Computed values

At the OFR2 level, Hf2NbC3 (space group P-3m1) shows a density of states within about 0.2 eV of the Fermi level of 0.264 states/eV per atom.

At the HSE06 level, SnHf2Sb3 (space group P-4m2) shows a density of states within about 0.2 eV of the Fermi level of 0.248 states/eV per atom.

At the LDA level, TaPtS3Se (space group P3m1) shows a density of states within about 0.2 eV of the Fermi level of 0.363 states/eV per atom.

At the HSE06 level, Ga3RhSr (space group I4mm) shows a density of states within about 0.2 eV of the Fermi level of 0.471 states/eV per atom.

According to GAM, SnInCu6 (space group Fm-3m) has a density of states within about 0.2 eV of the Fermi level of 0.292 states/eV per atom.

At the HSE06 level, Ti2Se (space group P6_3/mmc) ((0001) biaxial strain, ε = -2.4%) shows a density of states within about 0.2 eV of the Fermi level of 0.377 states/eV per atom, an energy relative to the unstrained cell of 13.75 meV/atom and a mean in-plane stress, positive in tension of -5.819 GPa.

At the r2SCAN+rVV10 level, tungsten(IV) sulfide (WS2) (space group P6_3mc) shows a density of states within about 0.2 eV of the Fermi level of 0.353 states/eV per atom.

At the HISS level, FeVSb (space group P6_3/mmc) (uniaxial strain ε = +3% along [1-100]) shows a density of states within about 0.2 eV of the Fermi level of 0.370 states/eV per atom.

According to HSEsol, Mo2Zr2CN (space group P2/m) has a density of states within about 0.2 eV of the Fermi level of 0.333 states/eV per atom.

At the r2SCAN+D3(BJ) level, AgNb5 (space group Cmmm) (uniaxial strain ε = +1.5% along [100]) shows a density of states within about 0.2 eV of the Fermi level of 0.909 states/eV per atom, an energy relative to the unstrained cell of 1.856 meV/atom and a uniaxial stress, positive in tension of 2.160 GPa.

At the HSE06+D3(BJ) level, NaGaSTe (space group P-3m1) shows a density of states within about 0.2 eV of the Fermi level of 0.500 states/eV per atom.

According to OFR2, Au3V2Nb (space group P4/mmm) has a density of states within about 0.2 eV of the Fermi level of 1.077 states/eV per atom.

At the PBEsol level, TiYC (space group P4/nmm) shows a density of states within about 0.2 eV of the Fermi level of 0.875 states/eV per atom, a shear modulus (Hill average) of 67.75 GPa, a Young's modulus (Hill average) of 169.2 GPa, an elastic constant C11 of 199.6 GPa, an elastic constant C12 of 69.87 GPa and an elastic constant C13 of 73.20 GPa.

According to r2SCAN-L, SrAgSi3 (space group I4mm) has a density of states within about 0.2 eV of the Fermi level of 0.225 states/eV per atom.

According to BEEF-vdW, Zn2CuAg (space group I-4m2) has a density of states within about 0.2 eV of the Fermi level of 0.238 states/eV per atom, a mean Fermi velocity of 12.52 10⁵ m/s, a Drude plasma energy (mean over directions) of 8.469 eV, a Drude plasma energy (in the basal plane) of 9.089 eV, a resistivity times mean free path, ρλ (mean over directions) of 9.264 10⁻¹⁶ Ω m² and a resistivity times mean free path, ρλ (in the basal plane) of 8.242 10⁻¹⁶ Ω m².

At the r²SCAN level, Sb4AlNAs4 (space group I-4) (uniaxial [110] strain of +1%, laterally clamped) shows a density of states within about 0.2 eV of the Fermi level of 0.070 states/eV per atom, an energy relative to the unstrained cell of 0.445 meV/atom and a uniaxial stress, positive in tension of 0.577 GPa.